Calculated properties

wolframite-type GaTaO4 [P2/c] | DFT (r2SCAN) | bulk modulus 224 GPa